Compound & Symmetry & Theory & Principal EFG component Vzz at the Ba site [×10²¹ V/m²] & Electric field gradient asymmetry η at the barium nucleus & abs(CQ) for Ba [MHz] & Highest NQR transition frequency for Ba [MHz] \\
\hline
BaSr₆Mg₆ & Immm & r2SCAN & 1.48 & 0.44 & 8.47 & 4.37 \\